r²SCAN run on orthorhombic PtNiSi2(010) slab (Pmc2_1), 17.3 Å slab finished: computed band-gap energy = 0.00 eV